First-principles data

HSE run on ScZr3Sn2 in P-4m2, neutral Zr vacancy (8-fold site), 24-atom cell, from the pure elements (remark: doubtful: it includes the strain energy of another functional's geometry) finished: E_f = 1.0 eV
MACE-MPA-0 (machine-learned potential) run on Mn2GeBr6 in C2/m, Cr substituting for Mn, 1 in 8 (remark: doubtful: it includes the strain energy of another functional's geometry) finished: substitution energy E_sub = 0.7 eV
EAM (force field) run on Cu2Ni3Co in P3m1, (11-20) face, 6.2 Å film finished: specific surface energy = 2.0 J/m²
GGA-PBEsol run on VGaO2, (11-20) film, about 8 Å thick (on the ordered crystal's own axes), with Al for the outermost Ga finished: average nearest-neighbor distance = 1.957 angstrom, z_max − z_min of the atomic positions = 6.926 angstrom, dNN between a substituted site and the rest of the film = 2.012 angstrom
GGA-PBEsol run on Ge2Si5C in Cm, tin substituting for silicon (site 4 of 5), 1 in 30 finished: density of states within about 0.4 eV of the Fermi energy = 0.104 states/eV per atom
HSE run on Pd2SnSe3 in P-3m1, (0001) surface, 15.0 Å film finished: density of states within about 0.2 eV of the Fermi energy = 0.426 states/eV per atom
HSEsol run on Ge3Si in P21/m, (001) surface, 13.0 Å film, hydrogen-capped finished: theoretical minimum direct band gap = 1.116 eV
MS-PBEl run on Nb4Cr4CN3 in Amm2 finished: density of states within about 0.4 eV of the Fermi energy = 0.389 states/eV per atom